{"compound": "tetragonal (P42/nmc) HfO2 with Y on 12.5% of the cation sites and compensating vacancies on 3.12% of the O sites, with the dopants clustered on neighbouring sites", "system": "stress-free, Hf28Y4O62 cell", "method": "HSE06", "remark": "not checked against measurements; the tetragonal cell is distorted, and is tetragonal only on average", "calculated band gap (counting any defect levels) [eV]": 6.1}
{"compound": "MoO2Cl2(a) → MoOCl2(a) + O(a) on the Mo(110) surface with a preadsorbed oxygen density of 10.7 atoms/nm²", "system": "1.12 nm² surface supercell", "method": "harmonic transition-state theory on optB88-vdW//rev-vdW-DF2", "remark": "the same calculation in rev-vdW-DF2 missed its lab check on clean surfaces' barriers; the layer has a lower arrangement that the search missed; the barrier may be far too high, as the path may not begin at the reactant's lowest pose; the layer rearranges into a higher form than its reference, and a lower one may exist; may be too fast, as any rise to the separated fragments isn't counted", "log10 of the reaction probability per collision from the gas (300 °C, if the layer doesn't block it)": 0.0}
{"compound": "a free-standing (001) film of 6 cation layers cut from polar orthorhombic (Pca21) Hf0.5Zr0.5O2", "system": "polar axis c, Hf and Zr in alternate planes, with 2 × (O added as a peroxide) on each face per 26 Å² cell, faces named by its polarization as cut", "method": "PBEsol on r2SCAN+rVV10 geometries", "remark": "not checked against measurements; the film left that phase as it relaxed, and what it became depends on the search", "excess energy per surface area (mean of both faces, relative to the crystal and free O2 at 0 K) [J/m²]": 1.758, "energy relative to the bulk monoclinic (P21/c) phase and free O2 at 0 K [meV per cation]": 539.5, "vacuum level at the polarization's positive face minus that at its negative face [eV]": -1.00}
{"compound": "formation of the Cl⁺ fragment ion from gaseous BHCl⁺ by neutral loss of BH", "method": "ωB97M-V//ωB97X-D3(BJ)", "remark": "not checked against measurements", "dissociation energy at 0 K [eV]": 9.95}
{"compound": "Si-O bond breaking by OH⁻(aq) in SiO2 modeled as a Si(OH)2F-OSiH3 cluster", "system": "no further explicit waters, etchant at 1 mol/L, associative path", "method": "ωB97M-V/SMD//B3LYP-D4", "remark": "this method missed its lab check; with so few waters the separated reactants lie too high, so the etchant seems too reactive", "Gibbs energy of the reactant complex relative to the separated reactants (25 °C) [kJ/mol]": -66.6, "Gibbs energy of the first transition state relative to the separated reactants (Si-O forms and H transfer, 25 °C) [kJ/mol]": -13.1, "Gibbs energy of the intermediate relative to the separated reactants (adduct, 25 °C) [kJ/mol]": -81.4, "Gibbs energy of the second transition state relative to the separated reactants (Si-O breaks, 25 °C) [kJ/mol]": -36.9, "Gibbs energy of the product complex relative to the separated reactants (25 °C) [kJ/mol]": -60.0}
{"compound": "gaseous Ru(allyl)Cl(CO)3⁺", "system": "doublet, cation of: (allyl)tricarbonylchlororuthenium", "method": "ωB97X-D3(BJ)", "shortest Ru-C distance (center to ligand) [Å]": 1.987, "longest Ru-C distance (center to ligand) [Å]": 2.275, "Ru-Cl distance [Å]": 2.268, "smallest C-Ru-C angle [degrees]": 91, "largest C-Ru-C angle [degrees]": 171, "smallest C-Ru-Cl angle [degrees]": 85}
{"compound": "reaction TiCp(NH)Cl2* → Ti(HCl)CpNCl* on N/Ti-terminated TiN(100)", "method": "optB88-vdW//rev-vdW-DF2", "remark": "this method puts whole depositions too far uphill", "reaction energy (each species adsorbed separately) [eV]": 2.70}
{"compound": "Cu2O(100) with 5.6 bridging OH per 100 Å² (model for the native oxide on copper)", "system": "reaction O-[C4H12NSi]* + Ru(EtCp)2 → O-Ru(EtCp)* + [C4H12NSi]EtCp (Ru(EtCp)2 = bis(ethylcyclopentadienyl)ruthenium) at a full inhibitor layer of bis(dimethylamino)dimethylsilane (bound by SiMe2(NMe2)2 + H* → SiC4H12N* + C2H7N; 1.4 per nm²), less one molecule per cell,, A = 1.43 nm², P = 10 Pa", "method": "transition-state theory on HSE06-D3(BJ)//r2SCAN+rVV10", "remark": "not checked against measurements; from a constrained structure, not a true saddle; the final products' energy is unknown; with estimated vibrations", "log10 of the net rate per site in s⁻¹, ignoring competing reactions (150 °C)": -47.3, "log10 of the net rate per site in s⁻¹, ignoring competing reactions (250 °C)": -37.0, "log10 of the net rate per site in s⁻¹, ignoring competing reactions (350 °C)": -31.2}
{"compound": "a bilayer of α-In2Se3 (fourfold side up) on α-In2Se3 (fourfold side down) sliding from AbBcA BaCcB to AbBcA CbAaC stacking", "system": "under a vertical pressure of 0.5 GPa, sites lettered from the bottom, anions in capitals", "method": "LDA", "remark": "not checked against measurements; a layer's own planes slip at some shifts, so it may keep its form only by symmetry; a change to the β form may be easier than sliding", "sliding barrier [meV per unit cell]": 31.33, "sliding barrier per area [meV/Å²]": 2.282}
{"compound": "bare Ru(0001) versus amorphous SiO2 with 4.1 OH per nm²", "system": "initial uptake of (benzene)(1,3-cyclohexadiene)ruthenium with no inhibitor, precursor at 10 Pa", "method": "transition-state theory on optB88-vdW//r2SCAN+rVV10 (no better than guessing on published processes)", "remark": "r2SCAN+rVV10 missed its lab check on sticking probabilities; first steps on ideal surfaces, not a film's selectivity; one patch of a glass that a learned potential made; the limits are for a further step that takes 1 s or no time; the slab has a lower form; this approach missed its lab check on selectivity; uptake on Ru(0001) may be too high; uptake on SiO2 may be too low", "lower limit of log10 of the uptake rate on Ru(0001) over that on SiO2 (150 °C)": 0.0, "lower limit of log10 of the uptake rate on Ru(0001) over that on SiO2 (250 °C)": 0.6, "lower limit of log10 of the uptake rate on Ru(0001) over that on SiO2 (350 °C)": 1.3, "upper limit of log10 of the uptake rate on Ru(0001) over that on SiO2 (150 °C)": 1.1, "upper limit of log10 of the uptake rate on Ru(0001) over that on SiO2 (250 °C)": 4.5, "upper limit of log10 of the uptake rate on Ru(0001) over that on SiO2 (350 °C)": 6.9}
{"compound": "amorphous In-Ga-Zn oxide (In:Ga:Zn = 2:1:1)", "system": "O atom (bonded to 2 In and 2 Ga; 3.34 Å from the defect) at interstitial H (charge +1; as a hydroxyl; nearest metals In at 2.7 Å, In at 2.7 Å, In at 2.8 Å, In at 3.2 Å and Ga at 3.4 Å)", "method": "r²SCAN", "remark": "such values missed their lab check; a learned potential made the glass", "quadrupole coupling C_Q of ¹⁷O [MHz]": -2.51, "field-gradient asymmetry η": 0.79}
{"compound": "PH3 on the Ni/Si-terminated NiSi(010) surface (b < a < c setting)", "method": "detailed balance with unit sticking on RPBE//rev-vdW-DF2", "remark": "the same calculation in rev-vdW-DF2 missed its lab check on binding energies", "log10 of the desorption rate constant in s⁻¹ (200 °C)": 11.2, "log10 of the desorption rate constant in s⁻¹ (300 °C)": 12.0, "log10 of the desorption rate constant in s⁻¹ (400 °C)": 12.4}